Task: estimate the DFT-HSE06 result for the divacancy (V_{C}–V_{C}) in C in Fd-3m (lowest-energy structure taken separately for each charge) (remark: the spin is unsure).
Answer: Fermi level above EV at which the stable charge state changes between -1 and -2, for a hydrostatic volume change of -1.5% 3.109 eV, Fermi level above EV at which the stable charge state changes between -1 and -2, for a hydrostatic volume change of +1.5% 3.097 eV, Ev-referenced -1/-2 charge-state transition energy at +2% biaxial strain in the (001) plane, most favourable orientation 2.922 eV, CTL (-1/-2) from the valence band edge at -1% strain, [110] uniaxial loading, most favourable orientation 3.097 eV and CTL (-1/-2) from the valence band edge at +1% strain, [110] uniaxial loading, most favourable orientation 3.082 eV

Q: What does DFT-PBEsol give for migration of the S interstitial in Si-I (path: the lowest for long-range travel, charge 0) (remark: the same calculation in r2SCAN missed its lab check)?
A: The lowest principal component of the activation elastic dipole tensor, transition state minus the orientation average of the ground state (positive if the crystal expands) is -9.0 eV, the middle eigenvalue of ΔP = P_saddle − ⟨P_ground state⟩, with ⟨ ⟩ the average over orientations (positive for lattice expansion) is -3.0 eV and the max. principal value of the migration dipole tensor, transition state minus orientational average of the ground state (> 0 for expansion) is 10.2 eV.

Q: What does DFT-r2SCAN give for an O atom (bonded to 2 Ga and 1 Zn at 1.85 to 1.94 Å) in amorphous In-Ga-Zn-O (In:Ga:Zn = 2:2:1) (defect-free, melt-quenched sample 8) (remark: such values missed their lab check; a learned potential made the glass)?
A: The ¹⁷O quadrupolar coupling constant C_Q is 6.19 MHz and the EFG asymmetry parameter η is 0.51.

Task: estimate the DD-PBE0 on HSE06 geometries result for a Pt-on-Zn substitution in B4 ZnO (charge +1, spin 1/2, about Cs symmetry, nucleus: Zn with 4 O at 1.95 to 2.03 Å, 3.07 Å from the atom with the most spin).
Answer: zinc-67 nuclear quadrupole coupling constant (NQCC) 18.9 MHz and spin density integrated over the atom's Voronoi cell 0.000 electrons

Task: estimate the DFT-PBEsol result for the band of the Si-C stretch of CH2 bonded to C and Si (mixed with the skeletal bend at Si bonded to C, two Cl and O; one mode per cell) at the reacting site after the step O-H* + Si(nPr)Cl3 → O-Si(nPr)Cl2* + HCl on amorphous SiO2 with 4.1 OH per nm² (1.5 nm² cell) (remark: not checked against measurements; one small patch, and a learned potential made the glass; the product may have lower forms; rough, from few k-points).
Answer: in-plane IR intensity per cell (x + y) 8.6 km/mol

Q: What does transition-state theory on r²SCAN+rVV10 give for the reaction Si(nPr)(OMe)3 → Si(nPr)(OMe)2* + OMe* (Si(nPr)(OMe)3 = trimethoxy(propyl)silane) on hydroxylated m-ZrO2(-111) surface (4.5 bridging OH/nm²) (1.33 nm² slab cell, gas phase at 10 Pa) (remark: this method missed its lab check on sticking probabilities; includes a rearrangement of the surface; the product can fall back, so it assumes a further step that takes 1 s; with estimated vibrations)?
A: The base-10 logarithm of the per-site net rate in s⁻¹ at 150 °C, assuming no competing reactions is -4.6, the base-10 logarithm of the per-site net rate in s⁻¹ at 250 °C, assuming no competing reactions is -3.7, the base-10 logarithm of the per-site net rate in s⁻¹ at 350 °C, assuming no competing reactions is -5.1 and the base-10 logarithm of the per-site net rate in s⁻¹ at 450 °C, assuming no competing reactions is -7.1.

Q: What does DFT-r2SCAN give for an In atom (bonded to 5 O; 3.95 Å from the defect) at interstitial H (charge -1; as a hydroxyl; nearest metals Zn at 2.5 Å, Zn at 2.6 Å, Zn at 2.7 Å, In at 2.8 Å and Zn at 3.0 Å) in amorphous InZnO_x (In/Zn = 1/1) (remark: not checked against measurements; a learned potential made the glass; it may ionize in a larger cell; metals trap two of the electrons, and in HSE06 such forms are almost never as stable as charge +1; includes a lasting rearrangement of the glass; without the cell's charged background, about 0.2 eV higher per unit of positive charge; with the core hole its sign may differ)?
A: The initial-state ΔBE(In 1s) vs. the In mean in the defect-free film is 0.20 eV and the change in the atom's initial-state In 1s binding energy on introducing the defect is 0.09 eV.

Task: estimate the ωB97M-V/SMD//B3LYP-D4 result for the first transition state in the aqueous cleavage of the Si-N bond of Si(OH)2-NH in the ring Si(OH)2NH(SiH2NH)3 (a cluster model of silicon nitride) by acid hydrolysis with H3O⁺ (3 further explicit waters, etchant at 1 mol/L, associative path; at this point: Si-O forms).
Answer: Si–N(leaving group) Wiberg bond index 0.51, q_IAO(central Si) 1.83 e, leaving-nitrogen IAO charge -0.94 e and WBI(Si–O, forming) 0.20

Q: What does HSE06 on r²SCAN+rVV10 geometries give for polar orthorhombic (Pca21) HfO2 with Al on 6.25% of the cation sites and compensating vacancies on 1.56% of the O sites (clamped to the polar phase's (111) plane at -1% biaxial strain, in its own lowest orientation, one quasi-random Hf30Al2O63 cell) (remark: not checked against measurements)?
A: The highest occupied level relative to that of the polar Pca2_1 film, aligned at the anions is 0.00 eV and the conduction-band offset relative to the polar Pca21 film (anion-aligned) is 0.00 eV.

Task: estimate the DFT-PBEsol result for Gd-doped monoclinic Hf0.5Zr0.5O2 (P21/c) with Gd on 6.25% of cation sites and charge-compensating vacancies on 1.56% of O sites (-1% biaxial strain relative to the polar phase's (001) plane, lowest-energy orientation for this phase, one Hf15Zr15Gd2O63 SQS cell) (remark: not checked against measurements).
Answer: short lattice constant of the pseudocubic cell 5.002 Å, intermediate edge length of the pseudocubic cell 5.207 Å and long-axis lattice parameter of the pseudocubic cell 5.350 Å

Q: What does DFT-HSE06 give for an Ir-on-Ge substitution in zinc-blende GeSi (remark: not converged with the cell's size)?
A: The zero-phonon transition energy for hole capture by the q = -1 defect is 0.71 eV.

Q: What does LAK on r²SCAN geometries give for a Ga atom (neighbours O at 1.85, 1.86, 1.88 and 1.89 Å; nearest metal Ga at 2.95 Å; 5.09 Å from the defect) at an O vacancy holding one H (charge 0; as H on metal; the missing O was bonded to 1 Ga and 3 Zn; nearest metals Zn at 1.5 Å, Ga at 2.1 Å, Zn at 2.6 Å, Zn at 3.1 Å and Ga at 3.2 Å) in amorphous In-Ga-Zn-O (In:Ga:Zn = 1:3:6) (remark: a learned potential made the glass; this form is never the stable one in HSE06)?
A: The s-orbital spin population in the atom's PAW sphere is 0.001 electrons, the p-projected spin density integrated over the atomic PAW sphere is 0.001 electrons and the local d spin magnetization in the PAW sphere is 0.001 electrons.

Task: estimate the r²SCAN ΔSCF on r²SCAN+rVV10 geometries result for a surface Ga atom (bonded to 3 O, and to F of the adsorbate; 1.2 Å below the adsorbate-free surface's top heavy atom) beside intact adsorbed WF6 on bare amorphous InGaZnO4 substrate (0.86 nm⁻² coverage) (remark: its lab check passed, but had no case like this; one small patch, and a learned potential made the glass; partly dissociated, with a bond stretched by over 18%; a bond of the surface opens).
Answer: ΔEB(Ga 2p3/2) relative to the substrate line 1.10 eV, Ga 2p3/2 BE shift from the substrate line (initial-state part only) 0.53 eV and relaxation contribution to the Ga 2p3/2 chemical shift with respect to the substrate peak 0.57 eV

Q: What does detailed balance with unit sticking on rev-vdW-DF2 give for Ir(EtCp)(cod) adsorbed on Si-terminated IrSi(011) (axes b < a < c) (cod: 1,5-cyclooctadiene) (remark: this method missed its lab check on binding energies)?
A: The log10 k_des (s⁻¹) at 200 °C is 4.7, the log10 k_des (s⁻¹) at 300 °C is 7.1 and the log10 k_des (s⁻¹) at 400 °C is 8.7.

Task: estimate the scalar-relativistic LDA result for an isolated pair of neutral Ga and Rh atoms (lowest electronic state found, relative to the separate atoms) (remark: not checked against measurements).
Answer: pair potential V(r) at r = 0.3 Å 8731.4 eV, pair potential V(r) at r = 0.35 Å 5846.3 eV, pair potential V(r) at r = 0.4 Å 4054.7 eV, pair potential V(r) at r = 0.45 Å 2922.7 eV, pair potential V(r) at r = 0.5 Å 2113.7 eV and pair potential V(r) at r = 0.6 Å 1102.0 eV

Task: estimate the r²SCAN molecular dynamics result for the recoil ejection of O from the surface of bare amorphous HfO2 (outermost O atom with 2 O-Hf bonds to the surface, 10.46 eV recoil along the outward surface normal, 1.19 nm² cell, 0 K, single trajectory) (remark: a learned potential made the glass).
Answer: rise in potential energy 4.93 fs into the simulation 1.78 eV, rise in potential energy 10.66 fs into the simulation 4.83 eV, rise in potential energy 16.67 fs into the simulation 6.89 eV, rise in potential energy 25.9 fs into the simulation 8.12 eV, rise in potential energy 36.91 fs into the simulation 8.71 eV and rise in potential energy 49.61 fs into the simulation 9.09 eV

Q: What does ωB97M-V/SMD//B3LYP-D4 give for the Si-Si cleavage step of SiGe etching by aqueous HF (modeled with the Si(GeH3)2(OH)-SiH3 cluster) (3 extra explicit H2O, [etchant] = 1 M, associative pathway) (remark: this method missed its lab check)?
A: The contribution of the gas-phase electronic energy to Δ‡G at T = 25 °C is 84.6 kJ/mol, the ΔΔG‡_solv (continuum model, 25 °C) is -46.0 kJ/mol, the ZPE contribution to ΔG‡ at 25 °C is 4.2 kJ/mol, the thermal enthalpy correction to ΔG‡ (excluding ZPE) at 25 °C is 0.3 kJ/mol and the entropic component of the activation free energy (−TΔS, 25 °C) is 51.0 kJ/mol.

Q: What does B2GP-PLYP-D3(BJ)//ωB97X-D3(BJ) give for the gas-phase ion-pair formation e⁻ + HfCpCl3 → HfCpCl2⁺ + Cl⁻ + e⁻ (remark: not checked against measurements)?
A: The thermodynamic threshold (T = 0 K) is 8.31 eV.

Q: What does DFT-r2SCAN give for the Si interstitial in cubic AlAs (defect charge of +2)?
A: The distance between Si and its 4 nearest Al neighbours is 2.64 Å, the Si–Al bond-stretching stiffness for each of the 4 Al atoms closest to Si is 3.7 eV/Å², the distance between Si and its 6 nearest As neighbours is 2.84 Å and the Si–As bond-stretching stiffness for each of the 6 As atoms closest to Si is 0.6 eV/Å².

Task: estimate the DFT-r2SCAN result for CsCl-type RuAl(110) / 14.3 O atoms nm⁻² / CsCl-type RuAl(110) (stack given from the bottom upwards, close-packed rows aligned) (remark: an idealized interface; a lower structure may exist).
Answer: net areal charge of the O from Bader (QTAIM) partitioning -25.1 e/nm²

Task: estimate the a collision-limit estimate on r²SCAN-D4//PBE0-D3(BJ) result for the gas-phase reaction Al(NHtBu)3 → Al(NHtBu)2 + NHtBu (remark: not checked against measurements).
Answer: upper bound on log10(k∞/s⁻¹) at 200 °C -20.9, upper bound on log10(k∞/s⁻¹) at 300 °C -13.5 and upper bound on log10(k∞/s⁻¹) at 400 °C -8.3

Q: What does RPBE ΔSCF on r²SCAN+rVV10 geometries give for a surface Ni atom (bonded to 6 Al and 4 Ni, and to Mo of the adsorbate; 0.3 Å below the adsorbate-free surface's top heavy atom) beside intact adsorbed MoCl5 on clean NiAl(110) surface (1.08 nm⁻² coverage) (remark: its lab check passed, but had no case like this; may be in another magnetic state)?
A: The Ni 2p3/2 core-level binding energy relative to EF (calibrated against one experimental peak) is 852.38 eV and the ΔEB(Ni 2p3/2) relative to the substrate line is -0.49 eV.

Task: estimate the DFT-r2SCAN result for an In atom (bonded to 4 O at 2.05 to 2.15 Å) in amorphous In-Ga-Zn oxide (In:Ga:Zn = 3:1:2) (defect-free, quenched sample 1) (remark: such values missed their lab check, which had only other elements; a learned potential made the glass; the sign means little, as η is near 1).
Answer: ¹¹⁵In NQCC (C_Q) 266 MHz and EFG asymmetry parameter η 0.95

Task: estimate the r²SCAN + Landauer transport result for the face-centred cubic Rh(001) / Cl / face-centred cubic Rh(001) stack with Cl at 6.9 × 10¹⁴ cm⁻² (stack given from the bottom upwards, close-packed rows aligned) (remark: this method missed its lab check on sharp joins of pure metals; an idealized interface; it has moments that may be an artifact).
Answer: RA product 0.526 fΩ m², average electron reflection coefficient 55.4 % and Landauer conductance divided by cross-sectional area 1.055 ×10¹⁵ S/m²